Simulation summary

| crystal | case | theory | remark | harmonic vibrational frequency (intensity-weighted average) [1/cm] | anharmonic frequency (Morse estimate) [1/cm] | ω_harm (D in place of H) [1/cm] |
|---|---|---|---|---|---|---|
| (101) surface of α-cristobalite SiO₂ with 4.9 Q³ silanols/nm² | band of the antisymmetric C-H stretch of CH3 bonded to N (the higher in wavenumber of 2 such; 6 modes per cell) at the reacting site after the step Hf-O-H* + Zr(NMe2)4 → Hf-O-Zr(NMe2)3* + HNMe2 (earlier: HfCl4 binds at O-H and loses Cl as HCl, then H2O replaces the grafted group's Cl with OH, releasing HCl (three times)), 1.6 nm² per periodic cell | r2SCAN+rVV10 | such values missed their lab check in r2SCAN+rVV10; the product may have lower forms | 3059 | 2925 | 2263 |